Calculated properties

RPBE at r²SCAN's lattice predicts that the C_Si-F_O associate in alpha-quartz SiO2 [P3_221, No. 154] (charge 0, C1 symmetry, local vibrational mode: the 2nd highest of 4, mainly a stretch of Si-F, in a phonon gap) (remark: its lab check passed, but had no case like this) has a ν_harm of 912 cm^-1.

hybrid DFT (HSE06) predicts that a Ga dangling bond (backed by two As and one O) near the interface of Al2O3 on Ga-terminated GaAs(001) (0.8 Å into the GaAs from interface 1, the upper cation-terminated (001) face of GaAs against Al2O3, total charge 0, reaction: Ga• + H2O → Ga-OH + H) (remark: one path at one site in one model; the released atom ends up bonded, not free; an end point may not be fully relaxed; the products have a lower arrangement; not checked against measurements) has a reaction energy of 0.39 eV.

scalar-relativistic r²SCAN predicts that an isolated neutral Li–Ba atom pair (lowest-energy electronic solution found) has an energy difference ΔE between the second-lowest and lowest electronic configurations found at a separation of 1.3 Å of 0.90 eV, an energy difference ΔE between the second-lowest and lowest electronic configurations found at a separation of 1.4 Å of 0.84 eV, an energy difference ΔE between the second-lowest and lowest electronic configurations found at a separation of 1.5 Å of 0.79 eV, an energy difference ΔE between the second-lowest and lowest electronic configurations found at a separation of 1.6 Å of 0.75 eV, an energy difference ΔE between the second-lowest and lowest electronic configurations found at a separation of 1.8 Å of 0.66 eV and an energy difference ΔE between the second-lowest and lowest electronic configurations found at a separation of 2 Å of 0.53 eV.

r²SCAN+rVV10 predicts that AlN (wurtzite), Mg content 16.7% and Si content 16.7% of cation sites ((0001) thin film under +1% biaxial strain, one quasirandom Al32Mg8Si8N48 supercell) (remark: the same calculation in HSE06 missed its lab check) has a computed band gap (counting any defect levels) of 3.42 eV.

HSE06-D3(BJ)//r²SCAN+rVV10 gives the reaction SiH2Cl2(g) + H* → SiHCl2* + H2(g) (exchange with a surface group; the two bonds swap partners) at a surface Ge atom on H-terminated Ge(001)-(2×1) (cell cross-section 2.56 nm² parallel to the surface) (remark: not checked against measurements; a lower path may exist) a forward reaction barrier from the adsorbed state of 2.13 eV, a transition-state energy relative to the separated reactants of 1.74 eV, a reverse barrier from the adsorbed products of 2.42 eV and an overall barrier height, largest energy difference between any state and a later, higher one, counting desorption of 2.13 eV.

ωB97X-D3(BJ) predicts that the gas-phase protolysis Pt(MeCp)(CH3)3 + HCl → Pt(CH3)3Cl + MeCpH (MeCpH: 1-methylcyclopentadiene) has a r(Pt–C) of the reacting bond in the first reactant of 2.31 angstrom, a Mayer bond order of the reacting Pt-C bond in the first reactant of 1.36, a net charge on the Pt atom in reactant 1 by Hirshfeld partitioning of 0.49 e, a d(H–Cl) of the reacting bond in the second reactant of 1.28 angstrom and a Mayer bond order (MBO) of the reactive H–Cl bond in the second reactant of 0.99.

DFT (r2SCAN) predicts that an In atom (with a share of the trapped electrons; neighbours O at 2.22, 2.28, 2.29 and 2.44 Å; nearest metal Zn at 2.57 Å; 2.66 Å from the defect) at interstitial H (charge -1; as a hydroxyl; nearest metals Ga at 2.4 Å, In at 2.4 Å, Zn at 2.4 Å, In at 2.7 Å and Ga at 3.4 Å) in a-InGaZnO4 model prepared by cooling at 3 K/ps (remark: such values missed their lab check, which had only other elements; a learned potential made the glass; metals trap two of the electrons, and in HSE06 such forms are almost never as stable as charge +1; includes a lasting rearrangement of the glass) has a ¹¹⁵In nuclear quadrupole coupling constant (C_Q) of -280 MHz and an EFG tensor asymmetry of 0.18.

DFT (r2SCAN) predicts that an O atom (bonded to 2 In, 1 Ga and 1 Zn at 1.91 to 2.32 Å) in amorphous 3:1:1 indium-gallium-zinc oxide (no defects, quench #1) (remark: such values missed their lab check; a learned potential made the glass) has a NQCC C_Q for ¹⁷O of 2.69 MHz and an EFG tensor asymmetry of 0.76.

r²SCAN + T-matrix gives Y_Al in α-Al2O3 (charge-neutral) (remark: not checked against measurements) a resonance frequency for phonon scattering of 3.8 THz.

B2GP-PLYP-D3(BJ)//ωB97X-D3(BJ) predicts that the gas-phase dissociative electron attachment e⁻ + CoCl(tmeda) → CoCl⁻ + tmeda (tmeda: tetramethylethylenediamine) (remark: not checked against measurements) has a reaction threshold energy from thermochemistry at 0 K of 1.30 eV.

transition-state theory on r²SCAN+rVV10 gives the reaction Ru(tmm)(CO)3 → Ru(tmm)(CO)2* + CO (Ru(tmm)(CO)3 = tricarbonyl(trimethylenemethane)ruthenium) at a full inhibitor layer of benzotriazole (bound by benzotriazole + NH2* → C6H4N3* + NH3; 3.4 per nm²) on amorphous Si3N4 with 4.3 NH2 and 4.3 NH per nm² (1.16 nm² cell, gas at 10 Pa) (remark: not checked against measurements; from a constrained structure, not a true saddle; its edge-sharing tetrahedra may be unusually reactive; one patch of a glass that a learned potential made; the final products' energy is unknown; the slab has a lower form; with estimated vibrations) a log10 of the site-normalised net rate (s⁻¹) at 150 °C, parallel reactions not considered of -36.7, a log10 of the site-normalised net rate (s⁻¹) at 250 °C, parallel reactions not considered of -29.7 and a log10 of the site-normalised net rate (s⁻¹) at 350 °C, parallel reactions not considered of -24.9.

DFT (r2SCAN) predicts that an O atom (bonded to 1 In, 1 Ga and 2 Zn; to 1 In, 1 Ga and 1 Zn without the defect; 3.40 Å from the defect) at an O vacancy (charge 0; the missing O was bonded to 2 In, 1 Ga and 1 Zn; nearest metals Ga at 1.7 Å, In at 2.1 Å, In at 2.4 Å, Zn at 2.7 Å and Zn at 2.9 Å) in amorphous In-Ga-Zn oxide (In:Ga:Zn = 2:1:3) (remark: not checked against measurements; a learned potential made the glass; it may ionize in a larger cell; with the core hole its sign may differ) has an O 1s XPS binding energy shift (initial-state approximation) referenced to the mean of all O sites in the defect-free film of -0.18 eV and a change in the atom's initial-state O 1s binding energy on introducing the defect of -0.08 eV.

LC-ωPBE-D3(BJ)/SMD//B3LYP-D4 predicts that the aqueous cleavage of the Si-C bond of Si(OH)3-CH2SiH3 (a cluster model of SiC or SiCO) by F⁻ (6 further explicit waters, etchant at 1 mol/L, associative path) (remark: this method missed its lab check) has an activation free energy at 25 °C (largest rise from the reactants or any earlier minimum) of 145.8 kJ mol⁻¹ and a log10 of the Eyring rate constant per bond (s⁻¹) at 25 °C and 1 M etchant of -12.8.

HSE06+rVV10 on r²SCAN+rVV10 geometries gives one Ir atom on a perfect, vacancy-free 1H-MoSe2 ML sheet (freestanding) (remark: not checked against measurements) a permeation barrier across the sheet, referenced to the landing site of 0.76 eV and a permeation barrier across the sheet, referenced to the lowest-energy site of 0.82 eV.

DFT (r2SCAN) predicts that Ga_Si in Si2CN4 [Aea2, No. 41] has a Bader charge of the Ga atom in charge state -1 of 1.81 e.

B2GP-PLYP-D3(BJ)//ωB97X-D3(BJ) predicts that gaseous RhCp(CO)(NMe3) (name: carbonyl(cyclopentadienyl)(trimethylamine)rhodium) (remark: not checked against measurements) has a vertical ionization energy of 6.35 eV, an AIE of 6.17 eV, an adiabatic electron affinity of 0.09 eV and an anion vertical detachment energy of 1.39 eV.